Q: What does DFT-r2SCAN give for CaAgBi in Pnma, #62?
A: The mean atomic volume is 27 Å^3/atom.

Q: What does DFT-r2SCAN give for U2OsC2 in I4/mmm?
A: The mean atomic volume is 15 Å^3/atom.

Q: What does DFT-r2SCAN give for NbPt2Sn2 in P3m1, #156?
A: The mean atomic volume is 21 Å^3/atom.

Task: estimate the r2SCAN+rVV10 result for AgI3 in Cm, #8.
Answer: mean atomic volume 36 Å^3/atom

Q: What does r2SCAN+rVV10 give for CsSb4O6Cl in P6/mmm, #191?
A: The mean atomic volume is 23 Å^3/atom.

Q: What does DFT-r2SCAN give for LuZnPO in P4/nmm, #129?
A: The mean atomic volume is 16 Å^3/atom.

Task: estimate the DFT-r2SCAN result for Dy2Hg2Sn in Immm.
Answer: mean atomic volume 26 Å^3/atom

Task: estimate the DFT-r2SCAN result for Li2Al2Si in I4_1/amd, #141.
Answer: mean atomic volume 17 Å^3/atom